First-principles data

PBE run on InAlAsSb (11-20) in R3m, film 8.8 angstroms in thickness finished: electron affinity (EA) = 3.99 eV
LDA run on PbF2 in Fm-3m, (111) surface, 17.0 Å film finished: electron affinity (EA) = 2.62 eV
r2SCAN+rVV10 run on Si (001), H-passivated thin film, t = 4.1 Å finished: electron affinity (EA) = 3.36 eV
vdW-DF-cx run on hexagonal La2O3 in P-3m1, (001) surface, 12.1 Å film finished: electron affinity (EA) = 1.43 eV [lab value: La2O3 (P-3m1): electron affinity = 1.9 eV]